Calculated properties

Calculations on ScAg2Zn in #99 with PET-OMAD-S (machine-learned potential) yield a shear modulus (Hill average) of 30.99 GPa, a Young's modulus (Hill average) of 83.69 GPa, an elastic constant C11 of 104.8 GPa, an elastic constant C12 of 89.70 GPa, an elastic constant C13 of 83.29 GPa and an elastic constant C33 of 118.3 GPa.